{"compound": "I3O9Sm", "space_group": "P21/c, monoclinic", "system": "S on the O site, crystallographic site 4e, x/a = 0.36, y/b = 0.66, z/c = 0.05", "method": "DD-RSH-CAM", "remark": "4f levels left out", "transition level (3+/4+) above Ev [eV]": 1.74, "transition level (3+/4+) below Ec [eV]": 4.72, "triple donor level (2+/3+) above Ev [eV]": 2.40, "triple donor level (2+/3+) below Ec [eV]": 4.06, "double donor level (+/2+) above Ev [eV]": 2.57, "double donor level (+/2+) below Ec [eV]": 3.89}
{"compound": "ZnTa2O6", "space_group": "Pbcn", "system": "Ta vacancy, site 4c at 0 0.78 0.25", "method": "HSE06", "triple donor level (2+/3+) above Ev [eV]": 1.18, "triple donor level (2+/3+) below Ec [eV]": 3.47, "transition level (5−/0) above Ev [eV]": 1.72, "transition level (5−/0) below Ec [eV]": 2.93}
{"compound": "stannite Ag2CdGeSe4", "system": "Cd on the Ag site", "method": "HSE06", "remark": "further charges may be stable", "donor level (0/+) above Ev [eV]": 0.86, "donor level (0/+) below Ec [eV]": 0.01}
{"compound": "Sn(SeO3)2", "space_group": "P21/c", "system": "F on O's site, site 4e at 0.28 0.16 0.2", "method": "r2SCAN with HSE06 band edges", "donor level (0/+) above Ev [eV]": 2.46, "donor level (0/+) below Ec [eV]": 2.49, "acceptor level (−/0) above Ev [eV]": 3.67, "acceptor level (−/0) below Ec [eV]": 1.28}
{"compound": "antiperovskite IK3O", "system": "Cl on the O site", "method": "r2SCAN+rVV10 with HSE06 band edges", "donor level (0/+) above Ev [eV]": 2.30, "donor level (0/+) below Ec [eV]": 0.08}
{"compound": "Al2CS", "space_group": "I-42d, tetragonal", "system": "C-site vacancy", "method": "r2SCAN with HSE06 band edges", "remark": "further charges may be stable", "double donor level (+/2+) above Ev [eV]": 1.64, "double donor level (+/2+) below Ec [eV]": 0.89, "donor level (0/+) above Ev [eV]": 2.00, "donor level (0/+) below Ec [eV]": 0.52}
{"compound": "MgCdZn2Te4", "space_group": "I-42m", "system": "Mg vacancy", "method": "DD-RSH-CAM", "remark": "further charges may be stable", "triple donor level (2+/3+) above Ev [eV]": 0.17, "triple donor level (2+/3+) below Ec [eV]": 2.57, "transition level (0/2+) above Ev [eV]": 0.32, "transition level (0/2+) below Ec [eV]": 2.42, "acceptor level (−/0) above Ev [eV]": 0.86, "acceptor level (−/0) below Ec [eV]": 1.87}
{"compound": "CsAgO", "space_group": "I4/mmm", "system": "interstitial O", "method": "HSE06", "remark": "further charges may be stable", "acceptor level (−/0) above Ev [eV]": 1.42, "acceptor level (−/0) below Ec [eV]": 1.33, "double acceptor level (2−/−) above Ev [eV]": 2.65, "double acceptor level (2−/−) below Ec [eV]": 0.10}
{"compound": "α-GaN", "system": "Cd on the Ga site paired with C on the N site", "method": "r2SCAN", "transition level (−/2+) above Ev [eV]": 0.42, "double acceptor level (2−/−) above Ev [eV]": 1.79}
{"compound": "Ag2MgGeO4", "space_group": "I-4", "system": "Li on Mg's site", "method": "r2SCAN with HSE06 band edges", "remark": "further charges may be stable", "acceptor level (−/0) above Ev [eV]": 1.01, "acceptor level (−/0) below Ec [eV]": 0.97}
{"compound": "AgCuAl2Te4", "space_group": "I-42m", "system": "interstitial Te", "method": "HSE06", "donor level (0/+) above Ev [eV]": 0.39, "donor level (0/+) below Ec [eV]": 1.10}
{"compound": "Ag10Si3S11", "space_group": "P-1", "system": "Cr on Ag's site, site 2i at 0.01 0.27 0.31", "method": "r2SCAN with HSE06 band edges", "double donor level (+/2+) above Ev [eV]": 0.28, "double donor level (+/2+) below Ec [eV]": 1.73, "donor level (0/+) above Ev [eV]": 1.25, "donor level (0/+) below Ec [eV]": 0.76}
{"compound": "AgCd2GaSe4", "space_group": "I-42m, tetragonal", "system": "Si on the Ga site", "method": "r2SCAN+rVV10 with HSE06 band edges", "donor level (0/+) above Ev [eV]": 1.43, "donor level (0/+) below Ec [eV]": 0.01}
{"compound": "P3Sr", "space_group": "C2/m, monoclinic", "system": "P-site vacancy, 4i site at (0.33, 0, 0.34)", "method": "HSE06", "remark": "further charges may be stable", "donor level (0/+) above Ev [eV]": 0.94, "donor level (0/+) below Ec [eV]": 0.03}
{"compound": "BN", "space_group": "F-43m", "system": "N vacancy", "method": "DD-RSH-CAM", "remark": "further charges may be stable", "triple donor level (2+/3+) above Ev [eV]": 1.00, "triple donor level (2+/3+) below Ec [eV]": 5.56, "double donor level (+/2+) above Ev [eV]": 1.20, "double donor level (+/2+) below Ec [eV]": 5.36, "transition level (3−/+) above Ev [eV]": 5.06, "transition level (3−/+) below Ec [eV]": 1.50}
{"compound": "Ga2SeSi", "space_group": "I-42d, tetragonal", "system": "Si-site vacancy", "method": "HSE06", "remark": "further charges may be stable", "transition level (0/2+) above Ev [eV]": 0.53, "transition level (0/2+) below Ec [eV]": 1.22, "acceptor level (−/0) above Ev [eV]": 0.62, "acceptor level (−/0) below Ec [eV]": 1.14, "double acceptor level (2−/−) above Ev [eV]": 0.79, "double acceptor level (2−/−) below Ec [eV]": 0.96}
{"compound": "C", "space_group": "Fd-3m, cubic", "system": "C self-interstitial paired with a substitutional S dopant", "method": "r2SCAN", "remark": "the host may rearrange around S_C–C_i(0)", "donor level (0/+) above Ev [eV]": 0.43}
{"compound": "GeHg2O4", "space_group": "Fddd, orthorhombic", "system": "Cl on the O site", "method": "HSE06", "donor level (0/+) above Ev [eV]": 2.24, "donor level (0/+) below Ec [eV]": 0.04}
{"compound": "Th3P4-type N4Zr3", "system": "O on the N site", "method": "DD-RSH-CAM", "donor level (0/+) above Ev [eV]": 1.44, "donor level (0/+) below Ec [eV]": 0.00}
{"compound": "Zn2SeS", "space_group": "P-4m2", "system": "S vacancy", "method": "HSE06", "remark": "further charges may be stable", "transition level (0/2+) above Ev [eV]": 1.54, "transition level (0/2+) below Ec [eV]": 1.21, "transition level (2−/0) above Ev [eV]": 2.56, "transition level (2−/0) below Ec [eV]": 0.19}
{"compound": "TeZn", "space_group": "F-43m, cubic", "system": "Zn-site vacancy", "method": "HSE06", "double acceptor level (2−/−) above Ev [eV]": 0.59, "double acceptor level (2−/−) below Ec [eV]": 1.73}
{"compound": "Ruddlesden-Popper Ba2O4Sn", "system": "Sn self-interstitial", "method": "DD-RSH-CAM", "transition level (2+/4+) above Ev [eV]": 2.74, "transition level (2+/4+) below Ec [eV]": 2.99, "double acceptor level (2−/−) above Ev [eV]": 4.85, "double acceptor level (2−/−) below Ec [eV]": 0.88}
{"compound": "Al2Ge2O7", "space_group": "C2/c, monoclinic", "system": "Ge self-interstitial", "method": "HSE06", "remark": "further charges may be stable", "transition level (2+/4+) above Ev [eV]": 1.49, "transition level (2+/4+) below Ec [eV]": 4.13, "transition level (0/2+) above Ev [eV]": 3.66, "transition level (0/2+) below Ec [eV]": 1.96}
{"compound": "3C-SiC", "space_group": "F-43m", "system": "interstitial Zn", "method": "HSE06", "remark": "further charges may be stable", "double donor level (+/2+) above Ev [eV]": 2.06, "double donor level (+/2+) below Ec [eV]": 0.17, "donor level (0/+) below Ec [eV]": 0.04}
{"compound": "Tb3ONSe2", "space_group": "C2/m", "system": "Se on N's site", "method": "r2SCAN with HSE06 band edges", "remark": "4f levels left out", "donor level (0/+) above Ev [eV]": 2.88, "donor level (0/+) below Ec [eV]": 0.06}
{"compound": "Mg4TeSe3", "space_group": "R3m", "system": "interstitial H", "method": "HSE06", "transition level (−/+) above Ev [eV]": 0.98, "transition level (−/+) below Ec [eV]": 1.47}
{"compound": "AgLa3S7Si", "space_group": "P63, hexagonal", "system": "S-site vacancy, 6c lattice site at (0.12, 0.59, 0.77) in reduced coordinates", "method": "r2SCAN with HSE06 band edges", "remark": "further charges may be stable", "transition level (0/2+) above Ev [eV]": 1.57, "transition level (0/2+) below Ec [eV]": 1.23}
{"compound": "monoclinic Ga2O3", "system": "Ga self-interstitial paired with C on the O site", "method": "r2SCAN", "remark": "C_O–Ga_i(+7) may not be converged; C_O–Ga_i(+6) may not be converged", "transition level (6+/7+) above Ev [eV]": 0.58}
{"compound": "stannite Ag2CdS4Sn", "system": "In on the Cd site", "method": "r2SCAN+rVV10 with HSE06 band edges", "donor level (0/+) above Ev [eV]": 1.29, "donor level (0/+) below Ec [eV]": 0.02}
{"compound": "Ca2(Se2O5)(SeO3)", "space_group": "P-1", "system": "O vacancy, site 2i at 0.25 0.07 0.96", "method": "HSE06", "remark": "further charges may be stable", "double donor level (+/2+) above Ev [eV]": 1.33, "double donor level (+/2+) below Ec [eV]": 3.59, "donor level (0/+) above Ev [eV]": 2.09, "donor level (0/+) below Ec [eV]": 2.83}
{"compound": "CsCa(N3)3·H2O", "space_group": "P-1, triclinic", "system": "F on the O site", "method": "r2SCAN with HSE06 band edges", "transition level (−/+) above Ev [eV]": 2.33, "transition level (−/+) below Ec [eV]": 3.08}
{"compound": "Ca5S6Sr", "space_group": "C2/m, monoclinic", "system": "Ca on the Sr site", "method": "DD-RSH-CAM", "remark": "further charges may be stable", "transition level (0/2+) above Ev [eV]": 0.13, "transition level (0/2+) below Ec [eV]": 4.10}